Computed values

Task: estimate the HSE result for K₂MgSnO₄ [Pc].
Answer: net magnetic moment 0.00 μB per atom

Q: What does r²SCAN give for ZrNbCu₂GeSi [I4mm]?
A: The net magnetic moment is 0.00 μB per atom.

Q: What does r²SCAN give for M'-lutetium tantalate [P2/c]?
A: The net magnetic moment is 0.00 μB per atom.

Q: What does r²SCAN give for La₁₆Ti₁₅ReGe₁₆ [I-42m] (remark: the magnetic order is undecided)?
A: The net magnetic moment is 0.00 μB per atom.

Task: estimate the r²SCAN result for Ba₄As₂Se [Pbam].
Answer: net magnetic moment 0.00 μB per atom

Q: What does r²SCAN give for Zr₆In₄C₃H₂ [P3m1]?
A: The net magnetic moment is 0.00 μB per atom.

Task: estimate the r²SCAN result for Al2Se3 [Cmc21].
Answer: net magnetic moment 0.00 μB per atom

Task: estimate the r²SCAN result for Li₂Co₃Al₄ [I4/mmm].
Answer: net magnetic moment 0.00 μB per atom

Q: What does r²SCAN give for BaLa₁₂Mn₃Al₄S₂₈ [P3] (remark: the magnetic order is undecided)?
A: The net magnetic moment is 0.10 μB per atom.

Task: estimate the r²SCAN result for Y₂WIr₃ [R-3m].
Answer: net magnetic moment 0.00 μB per atom

Q: What does r²SCAN give for MnTi₃O₇ [P-1]?
A: The net magnetic moment is 0.00 μB per atom.

Task: estimate the HSE result for LiYO₂ [P6₃/mmc].
Answer: net magnetic moment 0.00 μB per atom

Task: estimate the r2SCAN+rVV10 result for Mg₂ZrTe₄ [Cmmm].
Answer: net magnetic moment 0.00 μB per atom

Task: estimate the r2SCAN+rVV10 result for Ag₅Hf₂F₁₃ [P-1].
Answer: net magnetic moment 0.00 μB per atom

Q: What does HSE give for Cr3(BO3)2 [Pnnm]?
A: The net magnetic moment is 0.00 μB per atom.

Q: What does r²SCAN give for Mo2Ni3Ge [P63/mmc] (remark: the magnetic order is undecided)?
A: The net magnetic moment is 0.00 μB per atom.

Task: estimate the r2SCAN+rVV10 result for CsHf₄Ti₂Si₁₀Te₂ [Amm2].
Answer: net magnetic moment 0.00 μB per atom

Task: estimate the r²SCAN result for Hf [Amm2].
Answer: net magnetic moment 0.00 μB per atom

Task: estimate the r²SCAN result for LaY7N8 [Fm-3m].
Answer: net magnetic moment 0.00 μB per atom

Q: What does r²SCAN give for Ti₆RhGa [Pm-3]?
A: The net magnetic moment is 0.45 μB per atom.

Task: estimate the r²SCAN result for W7Si14N28F [P-6].
Answer: net magnetic moment 0.00 μB per atom

Task: estimate the r²SCAN result for Au₂Ta₁₂N₁₁ [P6₃/mmc].
Answer: net magnetic moment 0.00 μB per atom

Task: estimate the r²SCAN result for Sr₇In [Cmcm].
Answer: net magnetic moment 0.21 μB per atom

Task: estimate the r2SCAN+rVV10 result for Cu₂ThTe₃ [Cmcm].
Answer: net magnetic moment 0.00 μB per atom